| formula | symmetry | theory | result |
|---|---|---|---|
| triclinic K3InO3 | P-1 | r2SCAN | mean Bader basin volume (K) 21.0 Å³; mean Bader basin volume (In) 17.8 Å³; mean Bader basin volume (O) 19.9 Å³ |
| tetragonal Ti3Rh2Pt | P4/mmm | r2SCAN | states at Fermi level with spin-orbit coupling 0.90 per eV per atom; cohesive energy with spin-orbit coupling 5.77 eV/atom |
| hexagonal NiPdSi | P-62m | r2SCAN | wavelength (dip in reflectance) 550 nm; reflectance (dip in reflectance) 47 % |
| monoclinic AgMgF4 | P21/c | r²SCAN shifted to the HSE06 gap | refractive index at 589 nm (at 28° from c) 1.66; refractive index at 589 nm (at 11° from a) 1.70; refractive index at 589 nm (along b) 1.77 |